DFT (r2SCAN) run on CaGeO3 (calcium metagermanate) [R-3], (11-23) slab finished: surface energy per unit area = 0.85 J m-2
r2SCAN+rVV10 run on alpha-NaFeO2-type SrHfN2 finished: bulk modulus = 172 GPa
DFT-PBEsol run on Al5 Ge1 P4(130) slab [I-4] finished: surface energy per unit area = 0.80 J m-2
DFT (r2SCAN) run on Ca1 F1 K1 S1(010) slab [Pnma] finished: surface energy per unit area = 0.43 J m-2
r2SCAN+rVV10 run on BaPaN2 [P4/nmm] finished: formation energy from the elements = -1.38 eV per atom
DFT (r2SCAN) run on Al1 Sb1 Se2 Zn2 [C222] finished: elastic shear modulus = 29 GPa, Young's modulus (Y) = 75 GPa
DFT (r2SCAN) run on titanium cadmium gallium boride Ti7Cd2Ga2B8 [Pmn21], (010) slab finished: surface energy per unit area = 0.69 J m-2
hybrid DFT (HSE06) run on Sc3AlO6 [Ia-3] finished: magnetic moment = 0.00 μ_B/atom
DFT (r2SCAN) run on barium scandium chloride Ba2ScCl7 [P21] finished: formation energy from the elements = -2.74 eV per atom
DFT (r2SCAN) run on Ba6La3Cu6Ta3O25 [Pmmm], (001) surface finished: surface energy per unit area = 1.25 J m-2
DFT (r2SCAN) run on Pt4Si [Cmmm], (010) surface finished: surface energy per unit area = 1.67 J m-2
DFT (r2SCAN) run on Ti3Co4Ga [R-3m], (12-38) surface finished: surface energy per unit area = 2.72 J m-2
r2SCAN+rVV10 run on I3 O1 Pa1(061) slab [Cmcm] finished: surface energy per unit area = 0.14 J m-2
DFT (r2SCAN) run on MgHfIr2 [Fm-3m] finished: bulk modulus = 203 GPa
RPA, on RPBE's structures run on intermetallic RhTl(0001) slab [P6/mmm], sites: 1 finished: E_ads^RPA(OH) = 0.19 eV
DFT (r2SCAN) run on cesium copper sulfide Cs2Cu6S5 [I4/mmm] finished: cell volume per atom = 19.9 Å3/atom
DFT (r2SCAN) run on Al2 O12 Pb1 Sb2 Sr3 [P-4m2] finished: density ρ = 6.75 g/cm³, cohesive energy of the solid = 5.28 eV per atom
DFT (r2SCAN) run on molybdenum silicide Mo3Si4 [I4/mmm] finished: density ρ = 6.94 g/cm³, energy relative to competing phases = 34 meV atom⁻¹, cohesive energy of the solid = 5.49 eV per atom, total DOS at the Fermi energy = 0.24 per eV per atom
DFT (r2SCAN) run on intermetallic CaLaCu4 [Imm2] finished: formation energy from the elements = -0.14 eV per atom
r2SCAN+rVV10 run on CsRb2VSe3S [Pnma] finished: density ρ = 3.90 g/cm³, energy relative to competing phases = -9 meV atom⁻¹, cohesive energy of the solid = 3.66 eV per atom
rev-vdW-DF2 run on N1 Nb1 O5 [P-1] finished: formation energy from the elements = -1.52 eV per atom
hybrid DFT (HSE06) run on Ca3Sn2O7 [Cmc21] finished: computed bandgap = 4.45 eV
DFT (r2SCAN) run on Cs2 Ge3 Pt4 Si1 [Amm2] finished: elastic shear modulus = 18 GPa, Young's modulus (Y) = 48 GPa
DFT (r2SCAN) run on B6 Cd1 O10 [P213] finished: cell volume per atom = 10.7 Å3/atom